Computed values

Crystal & System & Method & Result \\
\hline
gaseous Cu(acac)(OH2)⁻ & doublet, in loosely held pieces, anion of: (acetylacetonato)(aqua)copper & ωB97X-D3(BJ) & stockholder (Hirshfeld) charge on Cu -0.24 e; Hirshfeld ρ$_s$(Cu) 0.86 \\
gaseous CuCl(PF3) & name: chloro(trifluorophosphine)copper & ωB97X-D3(BJ) & stockholder (Hirshfeld) charge on Cu 0.30 e; stockholder (Hirshfeld) charge on Cl -0.43 e; net Hirshfeld charge of the PF3 fragment 0.13 e \\
gaseous CuH⁻ & doublet, anion of: copper monohydride & ωB97X-D3(BJ) & stockholder (Hirshfeld) charge on Cu -0.67 e; stockholder (Hirshfeld) charge on H -0.33 e; Hirshfeld ρ$_s$(Cu) 0.90; Hirshfeld ρ$_s$(H) 0.10 \\
gaseous CuCp(py)⁺ & doublet, cation of: (cyclopentadienyl)(pyridine)copper & ωB97X-D3(BJ) & stockholder (Hirshfeld) charge on Cu 0.52 e; Hirshfeld partial charge on the cyclopentadienyl (Cp) ligand 0.16 e; Hirshfeld charge on the pyridine ligand 0.32 e; Hirshfeld ρ$_s$(Cu) 0.33; integrated spin density on the cyclopentadienyl moiety (Hirshfeld partitioning) 0.65; Hirshfeld spin population on the pyridine ligand 0.02 \\
gaseous Cu(acac)(PF3)⁺ & doublet, cation of: (acetylacetonato)(trifluorophosphine)copper & ωB97X-D3(BJ) & stockholder (Hirshfeld) charge on Cu 0.40 e; sum of Hirshfeld atomic charges over the acetylacetonate ligand 0.41 e; net Hirshfeld charge of the PF3 fragment 0.19 e; Hirshfeld ρ$_s$(Cu) 0.01; Hirshfeld spin population on the acetylacetonato ligand 0.98; Hirshfeld spin population on the trifluorophosphine ligand 0.00 \\
gaseous Cu(nacnac)(NH3)⁺ & doublet, cation of: ammine(N,N'-dimethyl-2,4-pentanediiminato)copper & ωB97X-D3(BJ) & stockholder (Hirshfeld) charge on Cu 0.35 e; Hirshfeld charge on the N,N'-dimethyl-2,4-pentanediiminato ligand 0.42 e; Hirshfeld ligand charge q(NH₃) 0.23 e; Hirshfeld ρ$_s$(Cu) 0.05; Hirshfeld spin population on the N,N'-dimethyl-2,4-pentanediiminato ligand 0.95; Hirshfeld spin population on coordinated ammonia 0.00 \\
gaseous CuCp(SMe2)⁺ & doublet, cation of: (cyclopentadienyl)(dimethyl sulfide)copper & ωB97X-D3(BJ) & stockholder (Hirshfeld) charge on Cu 0.45 e; Hirshfeld partial charge on the cyclopentadienyl (Cp) ligand 0.21 e; Hirshfeld charge on the dimethyl sulfide ligand 0.34 e; Hirshfeld ρ$_s$(Cu) 0.27; integrated spin density on the cyclopentadienyl moiety (Hirshfeld partitioning) 0.70; Hirshfeld spin population on the dimethyl sulfide ligand 0.03 \\
gaseous CuCl(vtms) & name: chloro(vinyltrimethylsilane)copper & ωB97X-D3(BJ) & stockholder (Hirshfeld) charge on Cu 0.36 e; stockholder (Hirshfeld) charge on Cl -0.45 e; Hirshfeld charge on the vinyltrimethylsilane ligand 0.08 e \\
gaseous Cu(acac)(OH2) & name: (acetylacetonato)(aqua)copper & ωB97X-D3(BJ) & stockholder (Hirshfeld) charge on Cu 0.32 e; sum of Hirshfeld atomic charges over the acetylacetonate ligand -0.45 e; Hirshfeld charge on the aqua ligand 0.13 e \\
gaseous CuCl(NCMe)⁻ & doublet, anion of: (acetonitrile)chlorocopper & ωB97X-D3(BJ) & stockholder (Hirshfeld) charge on Cu 0.20 e; stockholder (Hirshfeld) charge on Cl -0.55 e; Hirshfeld charge on the acetonitrile ligand -0.65 e; Hirshfeld ρ$_s$(Cu) 0.06; Hirshfeld ρ$_s$(Cl) 0.00; Hirshfeld spin population on the acetonitrile ligand 0.93 \\
gaseous Cu(N2)⁻ & singlet, anion of: (dinitrogen)copper & ωB97X-D3(BJ) & stockholder (Hirshfeld) charge on Cu -0.97 e; Hirshfeld charge on the dinitrogen ligand -0.03 e \\
gaseous Cu(N2)⁺ & singlet, cation of: (dinitrogen)copper & ωB97X-D3(BJ) & stockholder (Hirshfeld) charge on Cu 0.81 e; Hirshfeld charge on the dinitrogen ligand 0.19 e \\
gaseous Cu(PH3)⁺ & singlet, cation of: (phosphine)copper & ωB97X-D3(BJ) & stockholder (Hirshfeld) charge on Cu 0.61 e; Hirshfeld charge of the phosphine ligand 0.39 e \\
gaseous Cu(NEtMe) & name: (ethylmethylamido)copper & ωB97X-D3(BJ) & stockholder (Hirshfeld) charge on Cu 0.36 e; Hirshfeld charge on the NEtMe ligand -0.36 e \\
gaseous CuCp(OH2)⁻ & doublet, in loosely held pieces, anion of: aqua(cyclopentadienyl)copper & ωB97X-D3(BJ) & stockholder (Hirshfeld) charge on Cu -0.20 e; Hirshfeld ρ$_s$(Cu) 0.88 \\
gaseous CuI & name: copper monoiodide & ωB97X-D3(BJ) & stockholder (Hirshfeld) charge on Cu 0.36 e; stockholder (Hirshfeld) charge on I -0.36 e \\
gaseous Cu(NH2)2⁺ & singlet, rearranged, cation of: diamidocopper & ωB97X-D3(BJ) & stockholder (Hirshfeld) charge on Cu 0.67 e \\
gaseous CuO & name: copper monoxide & ωB97X-D3(BJ) & stockholder (Hirshfeld) charge on Cu 0.42 e; stockholder (Hirshfeld) charge on O -0.42 e; Hirshfeld ρ$_s$(Cu) 0.06; Hirshfeld ρ$_s$(O) 0.94 \\
gaseous Cu(acac)(PF3)⁻ & doublet, anion of: (acetylacetonato)(trifluorophosphine)copper & ωB97X-D3(BJ) & stockholder (Hirshfeld) charge on Cu 0.29 e; sum of Hirshfeld atomic charges over the acetylacetonate ligand -0.59 e; net Hirshfeld charge of the PF3 fragment -0.70 e; Hirshfeld ρ$_s$(Cu) 0.09; Hirshfeld spin population on the acetylacetonato ligand 0.01; Hirshfeld spin population on the trifluorophosphine ligand 0.90 \\
gaseous Cu(allyl)⁺ & doublet, cation of: (allyl)copper & ωB97X-D3(BJ) & stockholder (Hirshfeld) charge on Cu 0.70 e; Hirshfeld partial charge on the allyl moiety 0.29 e; Hirshfeld ρ$_s$(Cu) 0.15; Hirshfeld spin population on the allyl ligand 0.85 \\
gaseous Cu(OH)2 & name: dihydroxocopper & ωB97X-D3(BJ) & stockholder (Hirshfeld) charge on Cu 0.60 e; Hirshfeld charge per hydroxo ligand -0.30 e; Hirshfeld ρ$_s$(Cu) 0.57; net Hirshfeld spin on each coordinated OH group 0.22 \\
gaseous CuCl(vtms)⁻ & doublet, anion of: chloro(vinyltrimethylsilane)copper & ωB97X-D3(BJ) & stockholder (Hirshfeld) charge on Cu 0.24 e; stockholder (Hirshfeld) charge on Cl -0.55 e; Hirshfeld charge on the vinyltrimethylsilane ligand -0.69 e; Hirshfeld ρ$_s$(Cu) 0.23; Hirshfeld ρ$_s$(Cl) 0.02; Hirshfeld spin population on the vinyltrimethylsilane ligand 0.75 \\
gaseous CuF2 & name: copper difluoride & ωB97X-D3(BJ) & stockholder (Hirshfeld) charge on Cu 0.85 e; Hirshfeld charge q(F) per atom -0.43 e; Hirshfeld ρ$_s$(Cu) 0.89; Hirshfeld N$_α$ − N$_β$ for each F atom 0.06 \\
gaseous Cu(nacnac)(CO) & name: carbonyl(N,N'-dimethyl-2,4-pentanediiminato)copper & ωB97X-D3(BJ) & stockholder (Hirshfeld) charge on Cu 0.39 e; Hirshfeld charge on the N,N'-dimethyl-2,4-pentanediiminato ligand -0.33 e; Hirshfeld charge of the carbonyl ligand -0.06 e \\